DFT results

formula  system  functional  remark  binding energy of the W 4f7/2 photoemission line (zero at the Fermi level, calibrated using one measured line) [eV]  binding energy offset of the tungsten 4f7/2 photoemission peak from the substrate's own peak [eV]
pristine tungsten (110) substrate  surface W atom (bonded to 10 W, and to Al of the adsorbate; level with the adsorbate-free surface's top heavy atom; one of 2 alike) beside the adsorbed product of the step AlHMe2 → AlMe2* + H*, θ = 0.88 nm⁻²  RPBE ΔSCF on r2SCAN+rVV10 geometries  its lab check passed, but had no case like this; the product may have lower forms  31.04  -0.36